First-principles data

| crystal | space group | functional | optical absorption threshold at 10 per micron [eV] | reflectivity at 589 nm [%] | RI at 589 nm | absorption index k at 589 nm | RI at 193 nm | absorption index k at 193 nm |
|---|---|---|---|---|---|---|---|---|
| SrCu₂GeS₄ | P3₂21, trigonal | DFT-HSE06 | 3.033 | 21.23 | 2.709 | 0.000 | 2.411 | 1.266 |